DFT results

Calculations on Mg7CoV8O16 (space group P-1) with HSE06 yield a volumetric mass density of 4.82 g/cm^3 and an E_compound − E_competing phases of 44 meV per atom.
With r2SCAN+U, we obtain for the (010) surface of VO (space group Pmmn) a valence band maximum below the vacuum level of 2.1 eV.
With r2SCAN, we obtain for Co2Al3 intermetallic (space group No. 164) (remark: the magnetic order is undecided) a magnetic moment of 0.2 μ_B/atom.
With r2SCAN+rVV10, we obtain for a neutral vacancy on the B sublattice (V_B) in Sb(BF4)F4 (space group No. 63) a vacancy-induced change in total magnetic moment of 1 μ_B.
With r2SCAN, we obtain for LiGeBO4 (space group I-4) (remark: may include the filling of a band) a Li extraction potential at the weakest-binding occupied site of 6.10 V and a binding energy of the most weakly bound Li atom of 6.10 eV.
Calculations on Cs6OBr4 (space group No. 167) with HSE06 yield a theoretical min. direct gap of 3.05 eV.
With r2SCAN, we obtain for the (001) surface of CdZn7In8Al8O32 (space group Fmm2) a surface formation energy of 1.3 J m⁻².
With HSE06, we obtain for the indium tantalum oxide InTa3O9 (space group No. 11) a HSE06 Fermi surface complexity factor for electrons of 1.8, a HSE06 electron effective mass along the lightest direction of 0.45 m0, a HSE06 electron effective mass along the heaviest direction of 3.37 m0, a smallest HSE06 direct gap between the first and second conduction bands near the band edge of 0.25 eV, an assured electron complexity factor (HSE06) of 1.3 and an assured conduction-band density of states effective mass at the HSE06 level of 1.23 m0.
Calculations on a (212)-oriented surface of palladium selenide Pd13Se2 (space group No. 2) with r2SCAN yield a surface formation energy of 1.2 J m⁻².
With r2SCAN, we obtain for the yttrium scandium oxide YScO2 (space group No. 166) a shear modulus μ of 57 GPa and a modulus of elasticity in tension of 148 GPa.
Calculations on the (210) surface of BaSrBi3 (space group Pnna) with r2SCAN+rVV10 yield a surface formation energy of 0.6 J m⁻².
With r2SCAN, we obtain for a (10-14)-oriented surface of aluminum vanadium oxide AlVO3 (space group No. 161) (remark: may be polar) a surface formation energy of 1.7 J m⁻².
Calculations on SnTaO3 (space group C2) with r2SCAN yield a volumetric mass density of 6.91 g/cm^3, an E_compound − E_competing phases of 108 meV per atom, a cohesion energy of 6.31 eV atom⁻¹ and a N(EF) of 0.01 per eV per atom.
With r2SCAN, we obtain for the iridium nitride Ir32N (space group No. 215) (no spin) a volumetric mass density of 22.02 g/cm^3, a cohesion energy of 6.97 eV atom⁻¹ and a N(EF) of 0.819 per eV per atom.
Calculations on the barium beryllium phosphide Ba2Be2P3 (space group No. 12) with r2SCAN+rVV10 yield an elongation of the equilibrium crystal habit of 1.12, a particle flatness (Wulff model) of 1.261, a fractional area of the dominant set of symmetry-equivalent faces on the Wulff polyhedron of 36 %, an average surface energy of the equilibrium crystal shape of 0.63 J m⁻², an E_form (5 nm NP) of -0.771 eV atom⁻¹ and an equilibrium crystal shape (ECS) sphericity Ψ of 0.91.
With r2SCAN, we obtain for LuNi5 (space group P6/mmm) a magnetic moment of 0.3 μ_B/atom.
Calculations on a (110)-oriented surface of bismuth indium oxide BiInO3 (space group No. 33) with r2SCAN+rVV10 yield a surface formation energy of 1.1 J m⁻².
Calculations on Y3Al4 intermetallic (space group No. 63) with r2SCAN yield a volumetric mass density of 3.78 g/cm^3, an E_compound − E_competing phases of 57 meV per atom, a cohesion energy of 4.29 eV atom⁻¹ and a N(EF) of 0.70 per eV per atom.
Calculations on a (311)-oriented surface of Sr2Ag2Al intermetallic (space group No. 43) with r2SCAN yield a surface formation energy of 0.7 J m⁻².
Calculations on the niobium beryllium antimonide Nb5Be2Sb (space group No. 140) with r2SCAN+rVV10 yield a shear modulus μ of 101 GPa and a modulus of elasticity in tension of 255 GPa.
Calculations on BaCa6O(PO4)4 (space group No. 166) with HSE06 yield a theoretical min. direct gap of 6.07 eV and a theoretical SOC-corrected band gap of 6.07 eV.
With r2SCAN+rVV10, we obtain for Ag2MgSiSe4 (space group No. 82) a volumetric mass density of 4.90 g/cm^3, an E_compound − E_competing phases of 33 meV per atom and a cohesion energy of 3.57 eV atom⁻¹.
Calculations on Sb10Se3 (space group No. 166) with r2SCAN+D4 yield a volumetric mass density of 6.27 g/cm^3, an E_compound − E_competing phases of 21 meV per atom and a N(EF) of 0.07 per eV per atom.
Calculations on MgSn2O3 (space group Pnma) with r2SCAN yield a formation enthalpy of -1.8 eV atom⁻¹.
Calculations on ZrAl4C4 (space group P-3m1) with PBEsol yield a shear modulus μ of 120 GPa and a modulus of elasticity in tension of 296 GPa.
With r2SCAN+rVV10, we obtain for La6Cu6O17 (space group C2/m) a shear modulus μ of 54 GPa and a modulus of elasticity in tension of 142 GPa.
Calculations on spinel LiTi2O4 (element: H) with the filling of voids (a learned potential's choice of filling) yield a moles of H atoms taken up per mole of host formula units of 6.
With r2SCAN, we obtain for Ti3SiN2 (space group No. 194) a volume per atom of 11 A^3/atom.
With r2SCAN, we obtain for FeSc3O6 (space group R-3) a formation enthalpy of -3.3 eV atom⁻¹.
With r2SCANh, we obtain for Ca4CuGa3 intermetallic (space group No. 25) a magnetic moment of 0.0 μ_B/atom.
Calculations on the calcium platinum arsenide Ca3PtAs2 (space group No. 62) with derived from HSE06, and from the study of doping limits (r2SCAN+rVV10, against HSE06's band edges) yield a width of the Fermi-level window between the doping limits of 1.56 eV.
With r2SCAN, we obtain for the strontium titanium tantalum carbide SrTi7Ta8C16 (space group No. 2) a shear modulus μ of 200 GPa and a modulus of elasticity in tension of 482 GPa.